Simulation summary

HSE06 hybrid DFT predicts that the (100) surface of Cs3H2F (I4/mmm) (10.8 Å film) has an ionization energy of 3.36 eV.
DFT (PBEsol) gives HgZnSeTe(100) (Pmn2_1) (8.5 Å thick) an ionization energy of 5.22 eV.
r2SCAN+D3(BJ)-ATM predicts that BeZn2S3(010) (Imm2) (11.0 Å thick) has an ionization energy of 6.23 eV.
r2SCAN meta-GGA gives RbNaSe(100) (P4/nmm) (4.8 Å thick) an ionization energy of 2.84 eV.
HISS predicts that KCuS(001) (Pnma) (15.5 Å thick) has an ionization energy of 4.88 eV.
MS0 gives K2Pb2Ge2O7(10-10) (P-3) (15.0 Å thick) an ionization energy of 4.84 eV.
r2SCAN meta-GGA gives a 2D sheet of AsP5 (remark: doubtful) an ionization energy of 5.31 eV.
DFT-LDA gives a 2D sheet of Pt3S2TeSe3 (remark: doubtful) an ionization energy of 5.74 eV.
HSE03 predicts that a (110) surface slab of PbZrF6 (lead hexafluorozirconate) (approximately 9 Å thick, with Br on the outermost F sites) has an ionization energy of 7.76 eV.
PBEsol+D3(BJ) gives In4GaAs3Sb2(010) (Cm) (6.6 Å thick) an ionization energy of 4.75 eV.
HISS gives InGa4As4Sb(010) (Cm) (4.1 Å thick) an ionization energy of 5.75 eV.
HSE06 hybrid DFT predicts that the (100) surface of Li2RaSnSe4 (I-42m) (10.7 Å film) has an ionization energy of 6.52 eV.
optB88-vdW predicts that NaLi2LaP2(11-20) (P-3m1) (8.6 Å thick) has an ionization energy of 3.66 eV.
DFT (PBEsol) gives calcium metagermanate perovskite(100) (Pnma) (5.3 Å thick) an ionization energy of 5.34 eV.
DFT (PBEsol) predicts that Th2N2S(11-20) (P-3m1) (4.0 Å thick) has an ionization energy of 3.92 eV.
r2SCAN meta-GGA predicts that a neutral Te vacancy (site 1 of 2) in a sheet of CuAlTe2 (36-atom cell) has an ionization energy of 4.83 eV.
r2SCAN meta-GGA gives Sr2CoTcO6(100) (I4/m) (10.9 Å thick) (remark: not the ground state) an ionization energy of 4.69 eV.
r2SCAN meta-GGA gives the (11-20) surface of SrNiH6 (R-3m) (9.3 Å film) an ionization energy of 5.89 eV.
HSE12s gives CdZn3S3Te(010) (Cm) (4.0 Å thick) an ionization energy of 6.70 eV.
r2SCAN meta-GGA predicts that MnCoO4(110) (Imma) (6.0 Å thick) has an ionization energy of 6.72 eV.
r2SCAN meta-GGA gives AlBiO4(100) (Cmmm) (6.5 Å thick) an ionization energy of 7.49 eV.
HSE06 hybrid DFT predicts that the (100) surface of MgZn2WN4 (I-42m) (11.7 Å film) has an ionization energy of 6.43 eV.
HSE06+D3(BJ) gives a 2D sheet of ordered PtS0.5Se1.5 (P2_1/m) (2 ML) (remark: doubtful: this k-mesh is coarse for a metal) an ionization energy of 5.63 eV.
HSE06 hybrid DFT predicts that InSb3Se6(010) (P2_1/m) (8.2 Å thick) has an ionization energy of 5.53 eV.
r2SCAN meta-GGA gives Th2N2Se(11-20) (P-3m1) (6.0 Å thick) an ionization energy of 3.97 eV.
HSE06 hybrid DFT predicts that YCuS2(11-20) (P3m1) (7.7 Å thick) has an ionization energy of 5.28 eV.
DFT-LDA gives ferroelectric orthorhombic hafnium oxide(110) (3.6 Å thick) an ionization energy of 6.59 eV.
DFT (PBEsol) predicts that Y4ScSb5(100) (I4/m) (4.8 Å thick) has an ionization energy of 4.19 eV.
DFT (PBEsol) predicts that the (100) surface of In3Al2Sb5 (Imm2) (6.8 Å film) has an ionization energy of 4.75 eV.
DFT (PBEsol) predicts that the (100) surface of Be4CdTe5 (I-4m2) (6.1 Å film) has an ionization energy of 4.82 eV.
DFT (PBEsol) predicts that Zr2N2O(101) (I4/mmm) (11.3 Å thick) has an ionization energy of 4.96 eV.
WC gives anticotunnite lithium oxide(001) (11.7 Å thick) an ionization energy of 3.86 eV.